First-principles data

At the revTPSS level, RuIrS4 [P2_1/c, monoclinic] (remark: doubtful: it includes the strain energy of another functional's geometry) shows a mixing enthalpy with respect to Pa-3 IrS2 and Pa-3 RuS2 of 8.680 meV per atom.